Task: estimate the DFT-r2SCAN result for Fe4AuAl5 in P4/mmm.
Answer: elastic constant (C11) 183 GPa, elastic constant (C12) 83.6 GPa, elastic constant (C13) 93.1 GPa, elastic constant (C33) 212 GPa, elastic constant (C44) 98.4 GPa and elastic constant (C66) 130 GPa